Computed values

PBEsol on r2SCAN+rVV10 geometries run on Pt(111)/wz-AlN(0001)/Pt(111) heterostructure under short-circuit conditions, 8 cation planes thick, fcc Pt strained to fit the film, abrupt single-domain model, with 1/3 N removed for each outermost cation at its top interface, polarized away from the top interface (remark: not checked against measurements; an electrode reconstructed; an electrode reconstructed in the reference capacitor; includes any change in the interface's reconstruction) finished: energy change from the stoichiometric interface (relative to N2 at 0 K, uncorrected) = 1.75 eV per N removed
LDA on r2SCAN+rVV10 geometries run on wurtzite AlN(0001) sandwiched between short-circuited Ru(0001) electrodes, 8 cation planes thick, hcp Ru strained to fit the film, abrupt single-domain model, with 1/3 N removed for each outermost cation at its top interface, polarized toward the top interface (remark: not checked against measurements; includes any change in the interface's reconstruction) finished: energy change from the stoichiometric interface (relative to N2 at 0 K, uncorrected) = 3.42 eV per N removed